Calculated properties

We ran r2SCAN on the (100) surface of BeNb2SiO8 (space group I-4m2) and found that its E_vac − E_VBM is 7.81 eV.